DFT results

r2SCAN+rVV10 run on Ca2Ru3CoB4 (P-4m2) finished: N(E) within ~0.4 eV of EF = 0.434 states/eV per atom
HSE06 run on Hf4Se (I-42d) finished: calculated electronic band gap = 0.0 eV
r²SCAN run on Ti2FeRh5B2 (P4/mbm), neutral Fe-on-Ti antisite defect (Fe_Ti), vs. pure elements, 40 atoms/cell finished: energy of formation = 1.7 eV
HSE06 run on NbFeNiGa (I-4m2), (100) surface, 7.7 Å film finished: electron work function = 4.3 eV